Calculated properties

Mg5Ag6Al (C2/m), Mg_Ag⁰ defect (next to 6 Ag, 2 Al and 6 Mg), periodic cell with 24 atoms
functional: DFT (LDA)
mean density of states in a window of roughly ±0.4 eV centred on EF: 0.279 states/eV per atom

AgCu6 (I4/mmm), Pt substituting for Ag, 1 in 5
functional: HISS
mean density of states in a window of roughly ±0.4 eV centred on EF: 0.205 states/eV per atom

NbCo4Ni (F-43m)
functional: DFT (r2SCAN)
mean density of states in a window of roughly ±0.4 eV centred on EF: 1.069 states/eV per atom
spin polarisation near the Fermi level: -58.83 %
largest atomic spin magnetic moment: 1.770 μB

HfTaSe4 (P-3m1)
functional: rev-vdW-DF2
mean density of states in a window of roughly ±0.4 eV centred on EF: 0.358 states/eV per atom

Fe2Ge (P-62m), Al substituting for Fe (12-fold site), 1 in 18
functional: DFT (r2SCAN)
remark: doubtful: the cells may differ in a second way, such as a distortion that only some of them made, so their differences needn't come from the stated change
mean density of states in a window of roughly ±0.4 eV centred on EF: 0.553 states/eV per atom
spin polarisation near the Fermi level: -39.79 %
total spin moment per cell: 36.9 μB
largest atomic spin magnetic moment: 2.711 μB

Hf2Ge (I4/mcm), Re_Hf defect, 1 out of 16
functional: SOGGA11
mean density of states in a window of roughly ±0.4 eV centred on EF: 0.444 states/eV per atom

MgHf2Pd9 (P4/mmm)
functional: DFT-PBEsol
mean density of states in a window of roughly ±0.4 eV centred on EF: 0.548 states/eV per atom

orthorhombic LaTiO3 (Pnma), Sc substituting for La, 1 in 8
functional: DFT (r2SCAN)
mean density of states in a window of roughly ±0.4 eV centred on EF: 0.526 states/eV per atom

Cu3ZnAl2 (Imma)
functional: r2SCAN+rVV10
mean density of states in a window of roughly ±0.4 eV centred on EF: 0.168 states/eV per atom

Al4Zr2C5 (R-3m)
functional: hybrid DFT (HSE06)
mean density of states in a window of roughly ±0.4 eV centred on EF: 0.111 states/eV per atom

SrY2Ni4Ga2 (C2/m), v_Ni⁰ defect (8-fold site), periodic cell with 27 atoms
functional: DFT-PBEsol
mean density of states in a window of roughly ±0.4 eV centred on EF: 0.697 states/eV per atom

Mg4Ga2N (I41/amd)
functional: DFT-PBEsol
mean density of states in a window of roughly ±0.4 eV centred on EF: 0.161 states/eV per atom
shear modulus (VRH average): 56.56 GPa
Hill Young's modulus EH: 133.6 GPa
c11: 143.2 GPa
c12: 36.71 GPa
c13: 38.16 GPa